Simulation summary

With DFT-PBEsol, we obtain for Cu2Al2S3O (space group Pm, #6) a compression modulus of 91 GPa.